SevenNet-l3i5 (machine-learned potential) gives the (11-20) surface of SrY2S3 [P-3m1] (5.9 Å film) an E_surf of 0.86 J/m².

PBEsol predicts that the (110) face of Pt2YCa [Fm-3m] (film thickness 7.3 Å) has a calculated band-gap energy of 0.00 eV.

HSE06 predicts that BiRuPb2O6 [P21/c] (remark: not the ground state) has a shortest interatomic contact of 1.941 Å.

HSE06 gives SnPb3Se2Te2 [Fmm2] (remark: doubtful: it includes the strain energy of another functional's geometry) an excess enthalpy over a mechanical mixture of Pmm2 Pb2SeTe and Pmm2 Sn2SeTe of -8.541 meV/atom.

PBEsol predicts that Sn2Si5C6Ge [R3m] has a formation energy from the elements of 0.30 eV/atom.

LAK gives Bi at the Pb position (BiPb) in ZnPbSe2 [P63mc] (1/8 substitution) (remark: doubtful: it includes the strain energy of another functional's geometry) an energy of substitution of 1.58 eV.

PET-MAD-S 1.6 (machine-learned potential) predicts that Sc6BiSb2Se3 [C2/m] has a formation energy from the elements of -1.41 eV/atom.

MACE-MPA-0+D3(BJ) (machine-learned potential) gives a sheet of MgGeO3 [P21/m] (2 layers) a cleavage energy Ecl of 0.51 J/m².

SCAN+rVV10 gives Zn substituting for Tl (next to 2 At and 4 Br) in Tl4Br3At [Cmmm] (1 in 16) a cell spin magnetic moment of 1.001 μB and a maximum site-projected spin moment of 0.346 μB.

r2SCAN gives Pt6VTa [P4/mmm] a cell parameter a of 3.948 Å and a unit cell dimension c of 7.866 Å.

BEEF-vdW gives the (10-10) face of Ni3Ti3Ge2Si [P-62m] (film thickness 21.3 Å) an average DOS within approximately ±0.2 eV of the Fermi level of 0.785 states/eV per atom.

WC predicts that Al12Pt2SrBa [I4/mmm] has an average DOS within approximately ±0.4 eV of the Fermi level of 0.283 states/eV per atom.

HISS predicts that Ag2SrTe2 [P-3m1] has a calculated minimum direct energy gap of 2.113 eV and a hole effective mass (harmonic mean over directions) of 0.322 m_0.

PBEsol gives MnMgRb2F6 [P4/mmm] (remark: not the ground state) an atomic volume of 14.2 Å³ per atom.

PBEsol gives neutral Ti on the vanadium site (Ti_{V}) in TaTiVO6 [P42nm] (36-atom supercell, referenced to the pure elements) a formation energy of -2.03 eV.

PBEsol gives the (100) face of UGeTe [I4/mmm] (film thickness 4.1 Å) a work function Φ of 4.56 eV.

PBE0 predicts that Br at the Se position (BrSe) (site 3 of 3) in orthorhombic copper cadmium germanium selenide (1/16 substitution) has a calculated E_LUMO − E_HOMO of 0.919 eV, a cell spin magnetic moment of 1 μB and a maximum site-projected spin moment of 0.207 μB.

r2SCAN+SOC predicts that Bi substituting for Si (5-fold site) in BaPdSi3 [I4mm] (1 in 15) (remark: doubtful: it includes the strain energy of another functional's geometry) has an energy of substitution of 0.26 eV.

r2SCAN gives the (110) surface of La3Cu2Zn [P4/mmm] (10.3 Å film) a work function Φ of 2.79 eV.

r2SCAN predicts that ordered HgSe0.75S0.25 [Cm] has a VRH shear modulus G of 13.36 GPa, an E_Hill of 36.88 GPa, a maximum zone-centre vibrational frequency of the computational cell of 234.9 cm^-1, an excess enthalpy over a mechanical mixture of P63mc HgSe and P63mc HgS of 4.317 meV/atom, a Voigt-Reuss-Hill Poisson ratio ν_VRH of 0.380 and a longitudinal sound speed in the polycrystalline material of 2.984 km/s.

TM predicts that the neutral Ta vacancy (VTa) (9-fold site) in Ta5B2P [Fmmm] (32-atom supercell, referenced to the pure elements) (remark: doubtful: it includes the strain energy of another functional's geometry) has a formation energy of 4.85 eV.

PBEsol gives Al2GaInP4 [P2221] a calculated widest gap in the density of states around EF of 1.377 eV and a calculated E_LUMO − E_HOMO of 1.377 eV.

r2SCAN gives CuAg4 [P4/nmm] a formation energy from the elements of 0.05 eV/atom.

LDA predicts that BiLi3O4 [I-43m] (remark: doubtful: it includes the strain energy of another functional's geometry) has a formation energy from the elements of -1.75 eV/atom.

PBEsol predicts that neutral Ga on the Cu site (GaCu) in GaCuRhTa [F-43m] (cell size N_atoms = 32) has a calculated E_LUMO − E_HOMO of 0.000 eV.

optB88-vdW gives the (001) face of barium chromate (BaCrO4) [Cmcm] (film thickness 7.9 Å) (remark: doubtful: it includes the strain energy of another functional's geometry) an E_surf of 0.39 J/m².

PET-OMAD-S (machine-learned potential) gives Cs2AgBiCl6 [I4/m] a VRH shear modulus G of 6.88 GPa, an E_Hill of 19.08 GPa, a C11 of 37.24 GPa, a C12 of 20.93 GPa, a C13 of 23.36 GPa and a C33 of 43.46 GPa.

r2SCAN gives the neutral F vacancy (VF) in FeRbCs2F6 [Fm-3m] (30-atom supercell, referenced to the pure elements) a formation energy of 4.93 eV.

PBEsol gives the (110) face of Cu3Ag4 [C2/m] (film thickness 10.9 Å) a calculated band-gap energy of 0.00 eV.

vdW-DF3-opt1 gives VTi2Zr2C5 [R-3m] an average DOS within approximately ±0.4 eV of the Fermi level of 0.273 states/eV per atom.

PBEsol predicts that ScMg4Ca3 [P4/mmm] has a calculated band-gap energy of 0.00 eV.

r2SCAN gives Ca2SrO3 [P-3m1] a hole effective mass (harmonic mean over directions) of 0.882 m_0.